DFT results

CdHgTeSe (Pm, #6) | PBEsol | density: 6.851 g/cm³ | mean distance to the nearest neighbour: 2.694 Å | mean distance from Te to its 4 nearest neighbours: 2.806 Å | mean distance from Se to its 4 nearest neighbours: 2.666 Å
HfSnTeS3 (Pm, #6) | r²SCAN+D3(BJ) | density: 5.595 g/cm³ | mean distance to the nearest neighbour: 2.600 Å | lattice constant a: 6.337 Å | lattice constant b: 3.650 Å | lattice constant c: 6.687 Å | β of the conventional cell: 90.61 °